O6SnSrZr2 (space group Amm2)
functional: DFT (PBE)
D_calc: 5.437 g/cm³
average nearest-neighbor distance: 2.114 Å
lattice parameter a: 8.305 Å
unit-cell parameter b: 5.899 Å
c lattice constant: 6.044 Å
mean Sn-site bond distance (CN = 12): 2.989 Å

ZrSSe, sheet
functional: GFN1-xTB (tight binding)
theoretical Eg^dir: 0.805 eV

gallium arsenide (GaAs) (space group R-3m)
functional: DFT (PBEsol)
bulk modulus K: 64 GPa
lab value: GaAs (F-43m): bulk modulus 74.8 GPa (single crystal, 300 K, from single-crystal elastic constants)

Al2LuO6Y (space group P-3m1)
functional: optB88-vdW
remark: doubtful: it includes the strain energy of another functional's geometry
enthalpy of formation: -3.62 eV per atom

NbO8Zr3 (space group Pmmm)
functional: SevenNet-l3i5 (machine-learned potential)
remark: without LO-TO splitting
maximum zone-center phonon frequency (no LO-TO splitting): 619 cm^-1

AlLa2O6Sc (space group P4/mmm)
functional: DFT (PBEsol)
directionally averaged hole effective mass (harmonic mean): 0.741 m_e

GaNi12Ti3 (space group P-6m2)
functional: DFT (PBE)
maximum local spin moment: 0.000 Bohr magnetons

CrGeNa2O5 (space group P2_12_12)
functional: r2SCAN meta-GGA
maximum local spin moment: 2.010 Bohr magnetons

Co3Ga3MnPb (space group R3)
functional: optB88-vdW
remark: doubtful: it includes the strain energy of another functional's geometry
enthalpy of formation: 0.05 eV per atom

WMo3Se2Te6 (space group Pm), +1% biaxial strain in the (001) plane, other dimensions held
functional: rev-vdW-DF2
average nearest-neighbor distance: 2.646 Å
minimum distance from Se to its nearest neighbors: 2.548 Å
maximum distance from Se to its first-shell neighbors: 2.571 Å

As3Cd2Na5 (space group I4/mmm)
functional: DFT-LDA
enthalpy of formation: -0.37 eV per atom

PdAg3 (space group Pnnm)
functional: DFT (PBE)
enthalpy of formation: -0.04 eV per atom